First-principles data

missing O atom near the interface of amorphous HfO2 with amorphous In2O3 (6.5 Å from interface 1 in a-In2O3, coordinated by 4 In) was studied in HSE06 (remark: one site in one model; one charge is only metastable; the glass itself may hold the carrier; a lower structure may be missing; this method missed its lab check), where its thermodynamic transition level ε(+2/0) relative to the valence band maximum of amorphous In2O3 equals 2.49 eV, its energy from the +2/0 transition level up to the amorphous In2O3 CBM equals -0.46 eV, its thermodynamic transition level ε(+2/0) relative to the valence band maximum of amorphous HfO2 equals 2.69 eV and its energy from the +2/0 transition level up to the amorphous HfO2 CBM equals 2.86 eV.